[r²SCAN] orthorhombic Ca1 In4 Rh1 in Pmma, #51: width of the photon-energy interval showing hyperbolic behaviour = 0.00 eV, chroma C* = 3, CIE L* = 84, CIE a* = -1, colour coordinate b* = 3, smallest principal plasma frequency ħω_p = 3.10 eV
[r²SCAN] hexagonal Ca1 Li1 Pb1 in P-6m2, #187: width of the photon-energy interval showing hyperbolic behaviour = 0.00 eV, chroma C* = 8, CIE L* = 76, CIE a* = -7, colour coordinate b* = -4, smallest principal plasma frequency ħω_p = 2.59 eV